First-principles data

ordered Sc0.25In0.25Al0.25Ga0.25N (Pm, No. 6) / DFT (PBE) / mean distance from Ga to its 4 nearest neighbours: 1.998 Å / mean distance from Al to its 4 nearest neighbours: 1.933 Å
Al3PN2 (Cmc21), (110) surface, 15.1 Å film / PBE0@PBE / calculated smallest direct gap: 4.302 eV
anhydrite (CaSO4) (Cmcm), (100) surface, 3.5 Å film / SevenNet-0 (machine-learned potential) / surface energy: 0.34 J/m²
SnSe2 (Fd-3m, No. 227) / DFT-LDA / calculated band gap: 0.22 eV [experiment: SnSe2 (P-3m1): band gap = 1.02 eV]
rock salt HfN(001) slab (Fm-3m, No. 225), film 18.2 angstroms in thickness / DFT (PBEsol) (remark: doubtful: it includes the strain energy of another functional's geometry) / surface energy: 1.71 J/m²
ordered Sn0.5Ge0.5O2(010) slab (Cmmm, No. 65), film 13.3 angstroms in thickness / r2SCAN meta-GGA (remark: doubtful: it includes the strain energy of another functional's geometry) / surface energy: 1.27 J/m²
B2 RuAl(110) slab, film 4.2 angstroms in thickness / DFT (PBE) / work function: 4.70 eV
MoRuAl4 (Cmmm) / DFT (PBE) / lattice constant a: 4.553 Å / lattice constant b: 8.526 Å / lattice constant c: 4.559 Å